Nd2S3 (Pnma) / r²SCAN / density: 5.35 g/cm³ / energy above competing phases: -55 meV/atom [expt.: density 5.49 g/cm³ (orthorhombic)]
AlPr2Te (Cmcm, No. 63) / r²SCAN / shear modulus: 33 GPa / Young's modulus: 84 GPa
BeLiNaF4 (Pnma, No. 62) / r²SCAN / bulk modulus: 47 GPa
In3Sr7N2 (100) surface (Cmmm, No. 65) / r²SCAN / surface energy: 0.6 J/m²